First-principles data

compound; symmetry; case; functional; remark; result
monoclinic HfO2; P21/c; Ba on Hf's site next to Ti on Hf's site, charge -3, spin 1/2, about C1 symmetry, nucleus: O with 1 Ti at 1.83 Å, 1 Hf at 2.03 Å and 1 Ba at 2.40 Å, 1.83 Å from the atom with the most spin; PBEsol on HSE06 geometries; -; "isotropic ¹⁷O hyperfine coupling a 3.56 MHz; axial ¹⁷O hyperfine coupling b (A∥ = a + 2b) -1.16 MHz; quadrupole coupling eQVzz/h of ¹⁷O 1.83 MHz; net spin on the atom (in its Voronoi cell) -0.013 electrons"
monoclinic ZrO2; P2_1/c; La_Zr–H_i pair, charge +1, spin 1/2, about C1 symmetry, nucleus: O with 3 Zr at 2.15 to 2.25 Å and 1 La at 2.41 Å, 4.48 Å from the atom with the most spin; HSE; a lower, rearranged state exists; "isotropic ¹⁷O hyperfine coupling a -3.12 MHz; axial ¹⁷O hyperfine coupling b (A∥ = a + 2b) -1.98 MHz; quadrupole coupling eQVzz/h of ¹⁷O 0.91 MHz; field-gradient asymmetry η 0.44; net spin on the atom (in its Voronoi cell) 0.011 electrons; net p spin on the atom (in its PAW sphere) 0.010 electrons"
sapphire (Al2O3); -; Hf_Al–Hf_Al pair, charge 0, spin 1, about Ci symmetry, nucleus: O with 2 Al at 1.77 to 1.86 Å and 2 Hf at 2.07 to 2.11 Å, 2.07 Å from the atom with the most spin, mean of 2 alike; DD-PBE0 on HSE06 geometries; the ground state is unsure; "isotropic ¹⁷O hyperfine coupling a 2.31 MHz; axial ¹⁷O hyperfine coupling b (A∥ = a + 2b) 2.29 MHz; net spin on the atom (in its Voronoi cell) 0.111 electrons"
ordered Hf0.5Zr0.5O2; Pc; La_Hf–H_i pair, polar orthorhombic phase, Hf and Zr in alternate (001) planes, charge -1, spin 1/2, about C1 symmetry, nucleus: O with 2 Zr at 2.11 to 2.30 Å and 2 Hf at 2.13 to 2.20 Å, 2.3 Å from the atom with the most spin; HSE; this charge is never the stable one; "isotropic ¹⁷O hyperfine coupling a -6.98 MHz; axial ¹⁷O hyperfine coupling b (A∥ = a + 2b) -3.18 MHz; quadrupole coupling eQVzz/h of ¹⁷O -1.12 MHz; field-gradient asymmetry η 0.70; net spin on the atom (in its Voronoi cell) 0.031 electrons; net s spin on the atom (in its PAW sphere) 0.001 electrons"